* 4H-carborundum, defect pair of a substitutional F impurity at the C site and O in an interstitial position, 4H polytype, charge 0, spin 1/2, on the quasi-cubic site of C, about Cs symmetry, nucleus: Si with 4 C at 1.88 to 1.89 Å, 2.91 Å from the atom with the most spin, mean of 2 alike: PBEsol on HSE06 geometries (remark: probably depends on the cell's size) spin-up minus spin-down electron count in the atom's Voronoi cell 0.003 electrons
* α-quartz SiO2 (P3221), Al on Si's site next to interstitial Cu, charge +1, spin 1/2, about C1 symmetry, nucleus: Cu with 3 O at 1.86 to 1.99 Å, part of the defect and with the most spin: HSE06 spin-up minus spin-down electron count in the atom's Voronoi cell 0.765 electrons, s-orbital spin population in the atom's PAW sphere 0.016 electrons, PAW-sphere p spin population of the atom 0.003 electrons, d-projected spin magnetization within the atom's PAW sphere 0.745 electrons
* monoclinic hafnium dioxide, substitutional Cr impurity at the Hf site, charge 0, spin 1, about C1 symmetry, nucleus: Cr with 6 O at 1.80 to 2.28 Å, part of the defect and with the most spin: PBEsol on HSE06 geometries spin-up minus spin-down electron count in the atom's Voronoi cell 1.954 electrons
* diamond cubic Si (Fd-3m), Ge on Si's site next to interstitial C, charge +1, spin 1/2, about Cs symmetry, nucleus: Si with 1 C at 1.85 Å, 2 Si at 2.34 Å and 1 Ge at 2.50 Å, 1.85 Å from the atom with the most spin: HSE06 (remark: sensitive to the k-mesh) spin-up minus spin-down electron count in the atom's Voronoi cell 0.011 electrons, s-orbital spin population in the atom's PAW sphere -0.004 electrons, PAW-sphere p spin population of the atom -0.010 electrons, d-projected spin magnetization within the atom's PAW sphere 0.012 electrons
* beta-gallia (C2/m), defect pair of a substitutional Fe impurity at the Ga site and H in an interstitial position, charge +1, spin 5/2, on the Ga site with 6 O at a mean 2.00 Å, about Cs symmetry, nucleus: Fe with 6 O at 1.92 to 2.16 Å, part of the defect and with the most spin: PBEsol on HSE06 geometries spin-up minus spin-down electron count in the atom's Voronoi cell 4.038 electrons
* β-trisilicon tetranitride, defect pair of a substitutional C impurity at the Si site and the N vacancy, charge -2, spin 1/2, on the N site with 3 Si at a mean 1.74 Å, about C1 symmetry, nucleus: Si with 3 N at 1.80 to 2.03 Å and 1 C at 1.97 Å, 1.97 Å from the atom with the most spin: r²SCAN on HSE06 geometries spin-up minus spin-down electron count in the atom's Voronoi cell 0.018 electrons
* rutile titania, defect pair of a substitutional Al impurity at the Ti site and the O vacancy, charge 0, spin 1/2, about C1 symmetry, nucleus: Ti with 6 O at 1.91 to 2.01 Å, 3.54 Å from the atom with the most spin: r²SCAN on HSE06 geometries spin-up minus spin-down electron count in the atom's Voronoi cell 0.034 electrons
* zinc-blende InP (F-43m), vacancy of P, charge +2, spin 1/2, about C3v symmetry, nucleus: P with 4 In at 2.51 to 2.59 Å, 2.51 Å from the atom with the most spin, mean of 6 alike: DD-PBE0 on HSE06 geometries (remark: this charge is never the stable one) spin-up minus spin-down electron count in the atom's Voronoi cell 0.017 electrons
* zincblende GeSi, Si vacancy, an ordered alloy, charge -1, spin 3/2, about Td symmetry, nucleus: Si with 4 Ge at 2.40 to 2.42 Å, 2.42 Å from the atom with the most spin, mean of 12 alike: PBEsol on HSE06 geometries spin-up minus spin-down electron count in the atom's Voronoi cell 0.054 electrons
* cubic yttrium(III) oxide, native O interstitial, charge +1, spin 1/2, about C1 symmetry, nucleus: Y with 7 O at 2.18 to 2.33 Å, 2.31 Å from the atom with the most spin: HSE06 spin-up minus spin-down electron count in the atom's Voronoi cell -0.005 electrons, PAW-sphere p spin population of the atom -0.003 electrons, d-projected spin magnetization within the atom's PAW sphere -0.007 electrons, f-projected spin magnetization within the atom's PAW sphere -0.001 electrons